amorphous Si₃N₄ with surface densities of 4.3 NH₂ and 4.3 NH per nm², tricarbonyl(trimethylenemethane)ruthenium adsorbed on a full inhibitor layer of pivalic acid (bound by tBuCOOH + NH2* → C5H9O2* + NH3; 3.4 per nm²), 1.16 nm² cell by r2SCAN+rVV10 (remark: one patch of a glass that a learned potential made; the slab has a lower form) → q_Bader of the adsorbed molecule -0.01 e